DFT results

Crystal	Symmetry	System	Method	Remark	Result
AuIn6Bi2	P2/m	(110) surface, 7.6 Å film	LDA	-	electronic density of states near the Fermi level (within about 0.2 eV) 0.384 states/eV per atom
(110) SrCa3Zn2 surface	P4mm	film thickness 10.5 Å	BLYP	doubtful	electronic density of states near the Fermi level (within about 0.2 eV) 0.886 states/eV per atom
Ti3B3N	Cmcm	(001) surface, 4.5 Å film	r2SCAN	-	electronic density of states near the Fermi level (within about 0.2 eV) 0.506 states/eV per atom
Sc2Ni2In	-	(100) surface slab, ~7 Å thick, indexed on the ordered crystal's axes, outermost Ni replaced by Fe	vdW-DF2	-	electronic density of states near the Fermi level (within about 0.2 eV) 1.180 states/eV per atom; spin polarization near E_F -35.77 %; largest atomic spin magnetic moment 2.302 Bohr magnetons
(110) VNi2Ga surface	Fm-3m	film thickness 8.1 Å	mBEEF	-	electronic density of states near the Fermi level (within about 0.2 eV) 0.909 states/eV per atom
(100) SrCa2Pd2 surface	P4/mbm	film thickness 11.8 Å	r2SCAN	doubtful	electronic density of states near the Fermi level (within about 0.2 eV) 0.359 states/eV per atom
(100) Zr2In surface	C2/m	film thickness 11.5 Å	HSE06	-	electronic density of states near the Fermi level (within about 0.2 eV) 0.517 states/eV per atom
(10-10) MgPdGa surface	P-62m	film thickness 21.3 Å	PBEsol	-	electronic density of states near the Fermi level (within about 0.2 eV) 0.355 states/eV per atom
NiAsS	Pca21	(010) surface, 5.6 Å film	HSE06	-	electronic density of states near the Fermi level (within about 0.2 eV) 0.548 states/eV per atom
(10-10) Ti3Ir2NiGa3 surface	P-62m	film thickness 6.1 Å	r2SCAN	-	electronic density of states near the Fermi level (within about 0.2 eV) 0.999 states/eV per atom
BaZnGe3	I4mm	(100) surface, 4.7 Å film	r2SCAN	doubtful	electronic density of states near the Fermi level (within about 0.2 eV) 0.518 states/eV per atom
Na2TcI6	R-3	two-dimensional crystal, 1L	r2SCAN	-	electronic density of states near the Fermi level (within about 0.2 eV) 1.518 states/eV per atom
(11-20) Ba4PdCuZn2 surface	P-6m2	film thickness 8.9 Å	HSE06	doubtful	electronic density of states near the Fermi level (within about 0.2 eV) 0.642 states/eV per atom
(10-10) Y3CoAl3Sn2 surface	P-62m	film thickness 18.6 Å	LDA	-	electronic density of states near the Fermi level (within about 0.2 eV) 0.427 states/eV per atom
(100) LuPd2Si surface	Pnma	film thickness 7.1 Å	r2SCAN	-	electronic density of states near the Fermi level (within about 0.2 eV) 0.722 states/eV per atom
Sc2Cu2Sn	Cmmm	-	rMS-RPBEl	-	electronic density of states near the Fermi level (within about 0.2 eV) 0.732 states/eV per atom
(0001) Sc4RhNi2 surface	R-3m	film thickness 21.6 Å	PBEsol	-	electronic density of states near the Fermi level (within about 0.2 eV) 0.603 states/eV per atom
AgCu3	Imma	-	r2SCAN+D3(BJ)-ATM+SOC	-	electronic density of states near the Fermi level (within about 0.2 eV) 0.274 states/eV per atom
TiRhAs	P-62m	-	r2SCAN	-	electronic density of states near the Fermi level (within about 0.2 eV) 0.542 states/eV per atom
(110) TaNbCrFe surface	P4mm	film thickness 6.5 Å	HISS	-	electronic density of states near the Fermi level (within about 0.2 eV) 0.487 states/eV per atom; spin polarization near E_F 7.19 %; largest atomic spin magnetic moment 3.437 Bohr magnetons
(100) LaRhSn2 surface	Cmcm	film thickness 9.0 Å	HSE06	-	electronic density of states near the Fermi level (within about 0.2 eV) 0.550 states/eV per atom
Au3Cu	-	(0001) film, about 12 Å thick ({0001} on the underlying hexagonal axes), with Pd for the outermost Au	HSE06	-	electronic density of states near the Fermi level (within about 0.2 eV) 0.330 states/eV per atom
V4Mo	R-3m	-	LDA	-	electronic density of states near the Fermi level (within about 0.2 eV) 1.391 states/eV per atom
(110) TiMnIrZn surface	F-43m	film thickness 6.3 Å	r2SCAN	doubtful	electronic density of states near the Fermi level (within about 0.2 eV) 0.599 states/eV per atom; spin polarization near E_F -24.24 %; largest atomic spin magnetic moment 4.104 Bohr magnetons
Rh3Si	I4/mcm	-	LDA	-	electronic density of states near the Fermi level (within about 0.2 eV) 0.863 states/eV per atom
(101) PtPd2Al surface	I4/mcm	film thickness 4.4 Å	r2SCAN+SOC	-	electronic density of states near the Fermi level (within about 0.2 eV) 0.698 states/eV per atom
(101) U2N2Te surface	I4/mmm	film thickness 3.7 Å	PBEsol+D3(BJ)-ATM	-	electronic density of states near the Fermi level (within about 0.2 eV) 2.321 states/eV per atom; spin polarization near E_F 98.94 %; largest atomic spin magnetic moment 1.445 Bohr magnetons
(010) V3Cu surface	Cmmm	film thickness 5.8 Å	vdW-DF-C09	-	electronic density of states near the Fermi level (within about 0.2 eV) 1.149 states/eV per atom
(11-20) Zr2GaN surface	R3m	film thickness 8.1 Å	HSE06	-	electronic density of states near the Fermi level (within about 0.2 eV) 0.461 states/eV per atom
(010) Sc3NiZn2 surface	Cmmm	film thickness 6.9 Å	WC	-	electronic density of states near the Fermi level (within about 0.2 eV) 1.225 states/eV per atom
InGaAsSb	P4mm	(110) surface, 8.1 Å film	HSE06	-	electronic density of states near the Fermi level (within about 0.2 eV) 0.118 states/eV per atom
CaScTaIr2	-	(100) surface slab, t ≈ 9 Å, outermost Ir atoms replaced with Cu	LDA	-	electronic density of states near the Fermi level (within about 0.2 eV) 0.952 states/eV per atom; largest atomic spin magnetic moment 0.000 Bohr magnetons